Computed values

When Ba2O6TiZr (space group No. 99) (-1% strain applied along the [100] axis) is calculated with PET-MAD-S 1.6 (machine-learned potential), the strain energy is 1.059 meV per atom and the uniaxial tensile stress (negative in compression) is -2.471 GPa.